Within DFT-LDA, MgPbO2 (P4mm) (remark: doubtful: the cell and its end members may not have kept one structure) is found to have an energy of mixing from PbO and MgO in the P4/nmm structure of 60.59 meV/atom.